Simulation summary

Compound & Symmetry & Case & Method & Remark & Result \\
\hline
AlInCl$_{6}$ & C2 & - & HSE06+D3 & - & calculated electronic band gap 5.30 eV \\
SnTi$_{2}$ZrSe$_{8}$ & C2/m & neutral Sn on the Ti site, 36-atom supercell, referenced to the pure elements & rVV10 & - & formation energy E$_{f}$ 2.50 eV \\
SnVS$_{4}$ & Pmn2$_{1}$ & two-dimensional crystal, number of layers: 2 & r2SCAN+D3(BJ) & doubtful: the cells may differ in a second way, such as a distortion that only some of them made, so their differences needn't come from the stated change & calculated electronic band gap 0.00 eV \\
MgHgSi2P4 & I-4 & - & DFT-LDA & - & calculated electronic band gap 1.44 eV \\
MnCo2Al3 & P4/mmm & neutral Al vacancy (14-fold site), 24-atom cell, from the pure elements & PET-OMat-S (machine-learned potential) & - & formation energy E$_{f}$ 2.94 eV \\
GaAuTe$_{2}$ & I$\bar{4}$2d & neutral missing Au atom, 32-atom supercell, referenced to the pure elements & SevenNet-l3i5 (machine-learned potential) & - & formation energy E$_{f}$ 0.16 eV \\
tetragonal WO$_{3}$ & P4/ncc & Pd on the W site, 1-in-8 replacement & DFT (PBEsol) & doubtful: the cell isn't fully relaxed & substitution energy E$_{sub}$ 10.89 eV \\
CaC2-type YC$_{2}$(001) & - & slab thickness = 9.2 Å & HSE06 hybrid DFT & - & DOS within ~0.2 eV of E$_{F}$ 0.327 states/eV per atom \\